BaSnS2 (C2/c) was studied in PBEsol, where its net magnetization equals 0.00 μB per atom. rhombohedral Ba4O5 (R-3m) was studied in r²SCAN, where its net magnetization equals 0.00 μB per atom. Within r²SCAN, a (0 0 1)-oriented surface of tetragonal ordered Sn0.025Ge0.625Si0.35 (P-4) (remark: may be polar) is found to have a surface energy per unit area of 1.39 J/m². Within r²SCAN, a (0 0 1)-oriented surface of rhombohedral CrTlGeSeS3 (R-3) is found to have an ionisation energy of 5.12 eV. Within PBEsol, orthorhombic LaYO3 (Pnma) is found to have a ρ of 6.13 g/cm^3 and a decomposition energy (negative if stable) of 25 meV per atom. rhombohedral Al7Ga2Fe35Si26 (R-3) was studied in r²SCAN, where its K_0 equals 256 GPa. NiCuH (P4/mmm) was studied in r²SCAN, where its atomic volume equals 8.0 Å³ per atom. The (131) surface of Li3YIn2S6 (C2/m) (against: water) was studied in HSE06, as a correction to r²SCAN+rVV10 (remark: about 1.0 eV less on a face of like energy), where its ionization potential from the HSE06 hybrid functional equals 6.00 eV and its HSE06 electron affinity equals 3.12 eV.